Simulation summary

Tl2CdSe2 in Pbam; PET-MAD-S 1.6 (machine-learned potential); volume: 30.4 A^3/atom
MgScNiCu in F-43m; r²SCAN; volume: 15.3 A^3/atom
TiNb in P4/nmm; PBEsol; volume: 17.0 A^3/atom
Ir2Pt in I4/mmm; PET-MAD-S 1.6 (machine-learned potential); volume: 14.6 A^3/atom